Relaxed structures from a DFT study of interstitial Pt at the 90° Shockley partial in Si (Fd-3m)

They can include metastable forms and reference structures, such as a clean host or a free molecule. Learned potentials proposed many of the starting structures, and made any amorphous part.

The defect in the dipole's cell (PtSi576), relaxed in r2SCAN:
577
Lattice="18.8433 -18.9121 -0.0004 21.0148 18.9121 -0.0003 0 0 15.3992" pbc="T T T"
Si 16.466 -12.984 0.03
Si 23.088 -12.997 0.041
Si 18.678 -12.207 0.03
Si 25.262 -12.164 0.036
Si 11.956 -9.802 0.016
Si 7.474 -6.653 0.04
Si 9.704 -5.783 0.038
Si 31.742 -2.782 0.033
Si 30.866 3.528 -0.001
Si 30.789 5.898 0.008
Si 33.008 6.73 0.023
Si 28.499 9.861 0.019
Si 15.151 12.188 0.024
Si 21.752 12.206 0.026
Si 17.332 13.003 0.022
Si 23.967 12.992 0.037
Si 21.013 -16.155 0.086
Si 16.574 -15.344 0.061
Si 9.692 -3.369 0.061
Si 5.063 -2.751 0.096
Si 25.717 -0.579 0.137
Si 31.501 -0.419 0.071
Si 35.379 2.778 0.063
Si 8.653 2.894 0.125
Si 4.347 3.563 0.093
Si 17.231 15.356 0.059
Si 23.867 15.353 0.075
Si 19.411 16.162 0.075
Si 4.739 -0.396 0.247
Si 37.95 -0.39 0.151
Si 2.483 0.399 0.171
Si 35.696 0.416 0.187
Si 9.092 0.616 0.529
Si 27.927 -0.718 1.159
Si 11.361 0.629 1.426
Si 28.476 -2.936 1.734
Si 15.745 -0.393 1.699
Si 13.144 -3.468 1.825
Si 15.444 -2.738 1.826
Si 22.31 -0.405 1.836
Si 18.008 0.395 1.772
Si 18.294 2.744 1.825
Si 24.997 2.714 1.844
Si 11.782 2.909 1.785
Si 27.34 3.404 1.805
Si 20.534 3.543 1.842
Si 13.996 3.599 1.806
Si 14.056 5.938 1.843
Si 21.926 -9.876 1.922
Si 15.306 -9.817 1.921
Si 28.519 -9.8 1.868
Si 24.119 -9.088 1.917
Si 10.819 -9.016 1.945
Si 17.533 -9.048 1.916
Si 24.11 -6.761 1.887
Si 30.715 -6.767 1.855
Si 17.551 -6.688 1.88
Si 26.316 -6.05 1.876
Si 19.779 -5.909 1.88
Si 32.878 -5.918 1.933
Si 13.083 -5.848 1.876
Si 26.329 -3.751 1.857
Si 19.87 -3.552 1.851
Si 22.097 -2.759 1.856
Si 24.524 0.389 1.868
Si 27.369 5.811 1.862
Si 20.641 5.903 1.872
Si 29.616 6.635 1.934
Si 16.262 6.708 1.866
Si 22.877 6.688 1.884
Si 9.69 6.796 1.861
Si 29.614 9.038 1.944
Si 16.278 9.053 1.898
Si 22.904 9.053 1.914
Si 11.897 9.824 1.862
Si 25.136 9.837 1.922
Si 18.476 9.854 1.909
Si 18.434 12.21 1.942
Si 17.698 -16.145 1.999
Si 19.895 -15.359 2.003
Si 13.127 -12.961 1.96
Si 19.783 -13.007 1.962
Si 15.348 -12.181 1.953
Si 21.979 -12.222 1.961
Si 10.825 -6.614 1.952
Si 6.317 -5.888 1.97
Si 32.787 -3.565 1.982
Si 6.242 -3.516 2.008
Si 34.957 -2.768 1.989
Si 8.463 -2.649 2.022
Si 32.358 0.462 2.041
Si 5.444 2.764 2.029
Si 32.026 2.785 1.955
Si 34.243 3.594 1.982
Si 7.574 3.656 2.038
Si 7.513 5.987 1.968
Si 25.107 12.21 1.955
Si 20.634 12.999 1.954
Si 20.527 15.356 1.992
Si 22.726 16.146 2.006
Si 1.411 -0.405 2.087
Si 34.587 -0.428 2.109
Si 39.018 0.407 2.071
Si 5.808 0.417 2.197
Pt 30.057 -0.066 2.277
Si 8.088 -0.312 2.388
Si 12.378 -0.302 3.421
Si 27.924 0.309 3.535
Si 14.671 0.409 3.601
Si 29.556 -3.701 3.705
Si 12.022 -2.643 3.741
Si 19.042 -0.402 3.727
Si 25.643 -0.421 3.724
Si 15.004 2.752 3.723
Si 10.782 3.758 3.736
Si 18.634 -9.847 3.847
Si 25.218 -9.846 3.847
Si 20.846 -9.063 3.843
Si 27.419 -9.082 3.807
Si 14.17 -9.042 3.842
Si 27.404 -6.772 3.802
Si 14.192 -6.663 3.807
Si 20.863 -6.706 3.811
Si 29.598 -6.018 3.752
Si 16.444 -5.902 3.801
Si 23.073 -5.915 3.808
Si 23.162 -3.558 3.781
Si 16.536 -3.539 3.763
Si 18.792 -2.756 3.773
Si 25.378 -2.784 3.757
Si 21.279 0.406 3.761
Si 28.397 2.641 3.771
Si 21.616 2.752 3.768
Si 17.228 3.539 3.752
Si 23.89 3.532 3.771
Si 17.33 5.896 3.785
Si 23.986 5.896 3.805
Si 10.785 6.062 3.774
Si 26.247 6.649 3.795
Si 13.002 6.746 3.771
Si 19.546 6.695 3.8
Si 26.265 9.037 3.836
Si 12.997 9.068 3.785
Si 19.573 9.055 3.829
Si 21.79 9.843 3.841
Si 15.189 9.857 3.817
Si 15.144 12.199 3.845
Si 21.011 -16.16 3.936
Si 16.566 -15.347 3.918
Si 16.463 -12.986 3.884
Si 23.084 -13.005 3.893
Si 18.676 -12.207 3.883
Si 25.257 -12.176 3.89
Si 11.931 -9.839 3.87
Si 7.474 -6.655 3.89
Si 9.703 -5.784 3.889
Si 9.693 -3.37 3.911
Si 31.693 -2.851 3.944
Si 5.064 -2.752 3.944
Si 35.368 2.773 3.918
Si 30.737 3.39 3.866
Si 4.344 3.557 3.944
Si 30.726 5.804 3.872
Si 32.957 6.678 3.88
Si 28.497 9.858 3.868
Si 21.752 12.204 3.873
Si 17.328 13.005 3.868
Si 23.968 12.991 3.884
Si 17.223 15.358 3.909
Si 23.868 15.352 3.922
Si 19.404 16.159 3.918
Si 37.919 -0.395 3.983
Si 2.483 0.395 4.019
Si 35.648 0.407 4.017
Si 8.656 2.894 3.975
Si 4.74 -0.397 4.096
Si 31.01 -0.639 4.365
Si 9.099 0.617 4.379
Si 11.368 0.63 5.278
Si 28.863 -0.676 5.428
Si 15.731 -0.392 5.561
Si 17.986 0.398 5.643
Si 11.785 2.911 5.636
Si 28.521 -9.815 5.726
Si 30.711 -6.769 5.684
Si 17.548 -6.694 5.731
Si 24.133 -6.728 5.736
Si 26.331 -5.97 5.716
Si 13.08 -5.85 5.727
Si 19.778 -5.909 5.731
Si 26.357 -3.643 5.694
Si 13.141 -3.47 5.677
Si 19.878 -3.55 5.701
Si 28.552 -2.96 5.658
Si 15.439 -2.739 5.681
Si 22.11 -2.75 5.704
Si 22.369 -0.398 5.67
Si 24.619 0.392 5.666
Si 18.291 2.745 5.678
Si 24.973 2.737 5.703
Si 20.532 3.546 5.696
Si 27.271 3.491 5.689
Si 14 3.599 5.657
Si 14.058 5.938 5.692
Si 20.639 5.905 5.723
Si 27.343 5.866 5.735
Si 16.264 6.708 5.711
Si 22.875 6.689 5.733
Si 9.692 6.785 5.716
Si 16.278 9.055 5.736
Si 11.895 9.822 5.703
Si 17.702 -16.146 5.846
Si 13.097 -13.008 5.808
Si 19.788 -13.002 5.812
Si 15.323 -12.205 5.801
Si 21.984 -12.213 5.811
Si 21.937 -9.862 5.772
Si 15.293 -9.836 5.771
Si 17.523 -9.057 5.766
Si 24.13 -9.065 5.767
Si 10.814 -9.019 5.797
Si 10.823 -6.616 5.803
Si 32.895 -5.974 5.784
Si 6.316 -5.888 5.819
Si 32.819 -3.643 5.83
Si 34.954 -2.753 5.832
Si 31.955 2.689 5.821
Si 34.183 3.534 5.83
Si 7.513 5.982 5.82
Si 29.601 6.634 5.789
Si 29.611 9.037 5.795
Si 22.903 9.053 5.763
Si 25.136 9.834 5.767
Si 18.478 9.85 5.757
Si 18.434 12.206 5.787
Si 25.108 12.207 5.801
Si 20.635 12.995 5.801
Si 20.527 15.353 5.835
Si 19.898 -15.357 5.852
Si 6.243 -3.517 5.856
Si 8.464 -2.65 5.871
Si 1.403 -0.408 5.928
Si 39.004 0.403 5.904
Si 5.446 2.761 5.878
Si 7.574 3.653 5.887
Si 22.726 16.143 5.852
Si 34.56 -0.406 5.95
Si 5.814 0.416 6.043
Si 32.258 0.341 6.064
Si 8.091 -0.313 6.234
Si 12.377 -0.302 7.279
Si 27.952 0.314 7.371
Si 14.671 0.41 7.465
Si 27.42 -9.063 7.65
Si 27.414 -6.745 7.638
Si 29.633 -6.065 7.62
Si 29.63 -3.765 7.58
Si 16.542 -3.538 7.613
Si 23.175 -3.545 7.632
Si 18.801 -2.752 7.623
Si 25.392 -2.761 7.618
Si 12.02 -2.642 7.593
Si 19.073 -0.4 7.573
Si 25.693 -0.413 7.563
Si 21.325 0.405 7.603
Si 28.389 2.654 7.6
Si 15.007 2.754 7.578
Si 21.615 2.755 7.624
Si 17.232 3.542 7.609
Si 23.878 3.541 7.633
Si 10.781 3.754 7.587
Si 17.331 5.9 7.637
Si 10.786 6.057 7.628
Si 13.001 6.747 7.618
Si 12.997 9.069 7.63
Si 16.462 -12.989 7.729
Si 23.089 -13 7.741
Si 18.676 -12.205 7.73
Si 25.26 -12.169 7.738
Si 11.93 -9.844 7.719
Si 18.636 -9.845 7.695
Si 25.224 -9.837 7.695
Si 20.85 -9.057 7.692
Si 14.168 -9.045 7.691
Si 7.472 -6.653 7.74
Si 14.193 -6.664 7.656
Si 20.872 -6.699 7.66
Si 16.445 -5.901 7.651
Si 23.083 -5.901 7.657
Si 9.702 -5.783 7.739
Si 30.728 3.385 7.725
Si 30.72 5.802 7.723
Si 23.979 5.904 7.661
Si 19.55 6.691 7.655
Si 26.23 6.68 7.663
Si 32.953 6.669 7.728
Si 19.574 9.051 7.68
Si 26.257 9.058 7.696
Si 15.197 9.834 7.669
Si 21.792 9.837 7.695
Si 28.494 9.862 7.718
Si 15.16 12.165 7.697
Si 21.753 12.199 7.722
Si 17.333 13.002 7.713
Si 23.969 12.985 7.733
Si 17.23 15.356 7.745
Si 21.018 -16.157 7.782
Si 16.563 -15.349 7.76
Si 9.691 -3.368 7.762
Si 31.756 -2.883 7.771
Si 5.064 -2.753 7.791
Si 37.931 -0.397 7.827
Si 35.365 2.761 7.759
Si 8.654 2.893 7.825
Si 4.349 3.561 7.791
Si 23.869 15.347 7.769
Si 19.411 16.157 7.762
Si 4.744 -0.398 7.938
Si 2.491 0.398 7.853
Si 35.664 0.398 7.853
Si 31.311 -0.594 8.098
Si 9.091 0.616 8.23
Si 29.075 -0.616 9.141
Si 11.358 0.629 9.129
Si 15.757 -0.392 9.415
Si 26.431 -3.596 9.534
Si 13.144 -3.468 9.525
Si 28.646 -2.9 9.483
Si 15.444 -2.736 9.53
Si 22.413 -0.392 9.525
Si 18.028 0.395 9.502
Si 24.671 0.399 9.52
Si 18.301 2.746 9.536
Si 11.782 2.908 9.487
Si 27.285 3.491 9.534
Si 13.995 3.603 9.506
Si 14.056 5.943 9.542
Si 15.33 -12.203 9.648
Si 15.298 -9.833 9.619
Si 21.949 -9.848 9.62
Si 28.52 -9.803 9.571
Si 17.528 -9.052 9.614
Si 10.816 -9.016 9.644
Si 24.144 -9.044 9.614
Si 30.732 -6.793 9.554
Si 17.555 -6.69 9.58
Si 24.16 -6.701 9.581
Si 32.915 -5.993 9.628
Si 19.786 -5.902 9.58
Si 26.366 -5.933 9.561
Si 13.082 -5.848 9.575
Si 19.889 -3.543 9.551
Si 22.124 -2.741 9.554
Si 24.987 2.744 9.555
Si 20.545 3.538 9.562
Si 20.643 5.899 9.582
Si 27.347 5.868 9.581
Si 29.603 6.643 9.636
Si 16.263 6.707 9.565
Si 22.881 6.679 9.601
Si 9.69 6.793 9.563
Si 22.904 9.047 9.622
Si 29.612 9.044 9.642
Si 16.28 9.051 9.595
Si 11.903 9.805 9.562
Si 25.134 9.837 9.631
Si 18.479 9.851 9.606
Si 18.437 12.205 9.634
Si 20.638 12.995 9.649
Si 17.713 -16.141 9.686
Si 19.906 -15.35 9.696
Si 13.104 -13.007 9.654
Si 19.796 -12.994 9.658
Si 21.992 -12.202 9.658
Si 10.825 -6.613 9.651
Si 6.313 -5.886 9.669
Si 32.862 -3.666 9.666
Si 6.239 -3.515 9.707
Si 34.988 -2.763 9.683
Si 8.46 -2.649 9.721
Si 39.044 0.411 9.731
Si 31.978 2.672 9.668
Si 5.444 2.763 9.727
Si 34.199 3.535 9.673
Si 7.573 3.654 9.737
Si 7.513 5.985 9.669
Si 25.104 12.21 9.659
Si 20.531 15.351 9.682
Si 22.73 16.143 9.698
Si 1.426 -0.406 9.765
Si 34.643 -0.409 9.815
Si 32.368 0.325 9.931
Si 5.803 0.416 9.894
Si 8.083 -0.313 10.086
Si 12.374 -0.302 11.122
Si 28.098 0.333 11.135
Si 14.666 0.412 11.302
Si 29.654 -3.744 11.427
Si 12.02 -2.642 11.44
Si 19.122 -0.402 11.439
Si 25.814 -0.407 11.398
Si 28.437 2.671 11.434
Si 15.003 2.755 11.424
Si 10.779 3.756 11.435
Si 18.646 -9.837 11.543
Si 25.227 -9.831 11.542
Si 27.422 -9.052 11.499
Si 14.175 -9.037 11.538
Si 20.859 -9.048 11.539
Si 14.197 -6.658 11.504
Si 20.884 -6.69 11.506
Si 27.421 -6.732 11.49
Si 29.638 -6.05 11.468
Si 16.45 -5.896 11.498
Si 23.099 -5.89 11.502
Si 16.546 -3.533 11.46
Si 23.202 -3.534 11.474
Si 18.808 -2.749 11.471
Si 25.428 -2.745 11.454
Si 21.405 0.39 11.487
Si 21.645 2.744 11.489
Si 17.227 3.544 11.456
Si 23.92 3.508 11.515
Si 17.328 5.901 11.49
Si 23.996 5.881 11.526
Si 10.785 6.06 11.475
Si 13.002 6.745 11.474
Si 19.546 6.697 11.504
Si 26.249 6.656 11.528
Si 13.001 9.066 11.492
Si 19.571 9.056 11.531
Si 15.198 9.84 11.525
Si 21.788 9.843 11.546
Si 21.014 -16.156 11.632
Si 16.587 -15.336 11.604
Si 16.476 -12.978 11.575
Si 23.088 -12.997 11.59
Si 18.688 -12.196 11.577
Si 25.26 -12.165 11.587
Si 11.937 -9.834 11.565
Si 7.471 -6.649 11.588
Si 9.702 -5.781 11.586
Si 9.691 -3.367 11.61
Si 31.808 -2.924 11.606
Si 5.061 -2.752 11.644
Si 35.399 2.774 11.598
Si 30.762 3.414 11.558
Si 4.346 3.563 11.641
Si 30.737 5.823 11.563
Si 32.968 6.683 11.573
Si 26.264 9.043 11.553
Si 28.496 9.867 11.567
Si 15.164 12.175 11.56
Si 21.75 12.205 11.575
Si 17.343 12.996 11.566
Si 23.966 12.992 11.587
Si 17.246 15.346 11.601
Si 23.865 15.353 11.623
Si 19.423 16.156 11.613
Si 38.007 -0.391 11.661
Si 2.477 0.397 11.714
Si 35.784 0.422 11.672
Si 8.653 2.894 11.675
Si 4.735 -0.396 11.794
Si 31.429 -0.635 11.887
Si 9.091 0.616 12.079
Si 29.247 -0.62 12.888
Si 11.36 0.629 12.976
Si 15.742 -0.391 13.249
Si 28.651 -2.862 13.321
Si 18.004 0.398 13.325
Si 11.781 2.909 13.335
Si 28.523 -9.804 13.417
Si 30.728 -6.773 13.409
Si 17.559 -6.683 13.426
Si 24.164 -6.696 13.431
Si 19.791 -5.9 13.425
Si 26.37 -5.912 13.412
Si 13.085 -5.844 13.423
Si 26.428 -3.566 13.394
Si 13.144 -3.466 13.373
Si 19.896 -3.539 13.394
Si 15.443 -2.735 13.376
Si 22.137 -2.746 13.399
Si 22.539 -0.408 13.413
Si 18.295 2.746 13.377
Si 25.06 2.707 13.443
Si 27.365 3.44 13.412
Si 20.537 3.545 13.399
Si 13.995 3.6 13.357
Si 27.38 5.837 13.447
Si 14.056 5.939 13.395
Si 20.64 5.905 13.426
Si 16.261 6.711 13.418
Si 22.877 6.688 13.44
Si 9.691 6.793 13.41
Si 11.901 9.82 13.415
Si 17.709 -16.14 13.543
Si 19.905 -15.35 13.55
Si 13.128 -12.978 13.499
Si 19.795 -12.994 13.51
Si 15.349 -12.186 13.494
Si 21.992 -12.201 13.508
Si 15.307 -9.819 13.466
Si 21.95 -9.847 13.469
Si 10.823 -9.008 13.492
Si 17.536 -9.045 13.461
Si 24.147 -9.041 13.462
Si 10.827 -6.608 13.499
Si 32.913 -5.975 13.493
Si 6.315 -5.886 13.52
Si 32.853 -3.644 13.548
Si 34.993 -2.763 13.528
Si 24.892 0.342 13.46
Si 32.034 2.728 13.481
Si 34.242 3.568 13.511
Si 7.513 5.986 13.517
Si 29.622 6.659 13.482
Si 16.277 9.057 13.452
Si 22.903 9.054 13.467
Si 29.617 9.055 13.488
Si 25.135 9.837 13.477
Si 18.477 9.853 13.46
Si 18.435 12.207 13.493
Si 25.106 12.211 13.507
Si 20.635 12.999 13.505
Si 20.528 15.356 13.542
Si 6.24 -3.515 13.558
Si 8.461 -2.649 13.571
Si 1.413 -0.403 13.637
Si 34.772 -0.396 13.606
Si 32.576 0.404 13.597
Si 39.022 0.41 13.615
Si 5.442 2.764 13.578
Si 7.572 3.655 13.587
Si 22.727 16.147 13.556
Si 5.804 0.417 13.745
Si 8.084 -0.313 13.936
Si 12.375 -0.302 14.971
Si 29.277 0.392 15.015
Si 14.668 0.409 15.149
Si 19.084 -0.4 15.25
Si 27.427 -9.052 15.342
Si 27.424 -6.731 15.333
Si 29.637 -6.011 15.321
Si 16.456 -5.89 15.346
Si 29.626 -3.692 15.276
Si 23.124 -3.602 15.332
Si 16.548 -3.53 15.306
Si 25.334 -2.877 15.347
Si 18.808 -2.749 15.313
Si 12.021 -2.643 15.29
Si 21.344 0.4 15.272
Si 28.644 2.684 15.288
Si 15.003 2.752 15.273
Si 21.629 2.751 15.318
Si 17.227 3.542 15.303
Si 23.9 3.527 15.33
Si 10.778 3.757 15.285
Si 17.328 5.899 15.337
Si 10.784 6.061 15.324
Si 13 6.747 15.323
Si 12.997 9.069 15.341
Si 18.632 -9.85 15.393
Si 25.228 -9.83 15.391
Si 20.843 -9.071 15.39
Si 14.191 -9.019 15.388
Si 20.855 -6.72 15.356
Si 14.204 -6.646 15.353
Si 23.063 -5.943 15.356
Si 23.99 5.893 15.358
Si 19.545 6.696 15.352
Si 26.247 6.656 15.361
Si 26.266 9.043 15.395
Si 19.572 9.056 15.382
Si 15.192 9.85 15.382
Si 21.789 9.844 15.393
